First-principles data

1. θ-aluminum oxide, aluminum vacancy complexed with a nitrogen substitutional on oxygen, charge -2, spin 1, on the Al site with 4 O at a mean 1.77 Å and the O site with 3 Al at a mean 1.83 Å, about Cs symmetry, nucleus: Al with 6 O at 1.81 to 2.08 Å, part of the defect, 6.33 Å from the atom with the most spin: PBEsol on HSE06 geometries (remark: the isotropic part lacks core polarization) a$_{iso}$(²⁷Al) -0.01 MHz, axial part b of the aluminum-27 hyperfine interaction (A∥ = A$_{iso}$ + 2b) 0.07 MHz